Computed values

We ran the learned potential PET-OMat, at its own relaxed structure and not DFT's on Ba7LaCoO (P-3m1) and found that its MLIP-relaxed volume is 47.14 Å³ per atom. We ran DFT (r2SCAN) on MoAl2 (P6222) and found that its mass per unit volume is 5.47 g/cc, its energy above the convex hull of competing phases is 186 meV atom⁻¹, its energy of cohesion is 4.45 eV per atom and its DOS(EF) is 0.63 per eV per atom. When KCdP (P4/nmm) is calculated with HSEsol, the formation energy per atom is -0.4 eV per atom. When NiSiP2 (Immm) is calculated with DFT (r2SCAN), the cell volume per atom is 15 Å³ per atom. When K4ZnFe2GeO8 (P1) is calculated with DFT (r2SCAN), the magnetization M is 0.0 μB per atom. We ran DFT (PBE) on Ag2SiSe3 (Cmc21) and found that its cell volume per atom is 25 Å³ per atom. We ran hybrid DFT (HSE06) on Na2CdO2 (Cc) and found that its calculated minimum direct band gap is 1.93 eV and its mass per unit volume is 4.25 g/cc. When Sr4ZrRu3O12 (P21/c) is calculated with DFT (r2SCAN), the calculated band gap Eg is 0.0 eV. We ran r2SCAN+rVV10 on UPd2Ge2 (I4/mmm) and found that its mass per unit volume is 10.85 g/cc, its energy above the convex hull of competing phases is -35 meV atom⁻¹, its energy of cohesion is 5.19 eV per atom and its DOS(EF) is 0.67 per eV per atom. When CsRhF4 (C2/c) is calculated with DFT (r2SCAN), the cell volume per atom is 16 Å³ per atom. When LaCrSb2 (P4/nmm) is calculated with DFT (PBE), the mass per unit volume is 6.87 g/cc, the energy above the convex hull of competing phases is 72 meV atom⁻¹, the energy of cohesion is 4.02 eV per atom and the DOS(EF) is 0.51 per eV per atom. When Cs2Cd3Se4 (Ibam) is calculated with hybrid DFT (HSE06), the calculated band gap Eg is 2.5 eV. We ran DFT (PBE) on NaLiCr2S4 (Imma) and found that its magnetization M is 0.8 μB per atom. We ran DFT (r2SCAN) on CsPdSn (I-42m) and found that its mass per unit volume is 5.76 g/cc and its energy of cohesion is 2.95 eV per atom. We ran r2SCAN+U+rVV10 on VTcCl6 (P-1) and found that its largest atomic magnetic moment is 2.44 μ_B and its magnetisation μ0M is 0.38 T. When SrNi2Sn2 (I4/mmm) is calculated with DFT (r2SCAN), the magnetization M is 0.0 μB per atom.